When a Zn atom (bonded to 4 O; 3.65 Å from the defect) at an O vacancy (charge +2; the missing O was bonded to 1 Ga and 2 Zn; nearest metals Ga at 1.9 Å, Zn at 2.6 Å, Zn at 3.0 Å, Ga at 3.0 Å and Zn at 3.6 Å) in amorphous Ga-Zn-O with Ga:Zn = 1:2 is calculated with HSE06 on r2SCAN geometries (remark: such values missed their lab check; a learned potential made the glass), the C_Q (e²qQ/h) of ⁶⁷Zn is -18.3 MHz.